Simulation summary

Q: What does r²SCAN ΔSCF give for a Ga atom (neighbours O at 1.81, 1.82, 1.84 and 1.93 Å; nearest metal Ga at 2.90 Å; 2.45 Å from the defect) at interstitial H (charge +1; as a hydroxyl; nearest metals Ga at 2.5 Å, Zn at 2.5 Å, Ga at 2.7 Å, Ga at 3.4 Å and In at 3.4 Å) in melt-quenched amorphous InGaZnO4 (quench rate 270 K/ps) (remark: not checked against measurements; a learned potential made the glass; without the cell's charged background, about 0.2 eV higher per unit of positive charge)?
A: The core-level Ga 2p binding-energy shift (relative to its element's mean in the defect-free film) is 0.54 eV.

Task: estimate the HSE06 ΔSCF on r²SCAN geometries result for a Ga atom (neighbours O at 1.89, 1.91, 1.97 and 2.07 Å; H at 1.60 Å; nearest metal Ga at 2.93 Å; 1.6 Å from the defect) at an O vacancy holding two H (charge 0; as two H on metals; the missing O was bonded to 3 Ga; nearest metals Ga at 1.7 Å, Ga at 1.9 Å, Ga at 2.1 Å, Ga at 2.9 Å and Ga at 3.2 Å) in amorphous form of Ga2O3 (remark: not checked against measurements; a learned potential made the glass).
Answer: core-level Ga 2p binding-energy shift (relative to its element's mean in the defect-free film) 0.13 eV